Task: estimate the result of a mean-field microkinetic model on rev-vdW-DF2 (worse than guessing on published processes) for thermal ALD of ZrAl3 on Al-terminated D023-ZrAl3(110) from ZrF4, then Al(N(CH3)2)3, then H2 (doses: 10 Pa for 2 s then 100 Pa for 10 s then 100 Pa for 10 s, with 5 s purges) (remark: this model missed its lab check; saturation is unsure, as dense layers rebuild the surface; self-limited growth, with solid C favoured; the outcome rests on a by-product's vapour pressure, which is very unsure).
Answer: net GPC (Al, 400 °C) 8.8 atoms/nm² and net GPC (Zr, 400 °C) 2.3 atoms/nm²

Task: estimate the r2SCAN+rVV10 + harmonic transition-state theory result for a regular Hf-O bond near the interface of amorphous HfO2 on monolayer WSe2 (2.4 Å into the amorphous HfO2 from interface 1, total charge 0, reaction: Hf-O + HF → Hf-F + H-O) (remark: one path at one site in one model; only H's modes are counted, with one too many at the saddle; no tunnelling; not checked against measurements).
Answer: kH/kD for the forward reaction at 125 °C 1.5, kH/kD for the forward reaction at 400 °C 1.2, reverse H/D kinetic isotope effect at 125 °C 2.0 and reverse H/D kinetic isotope effect at 400 °C 1.5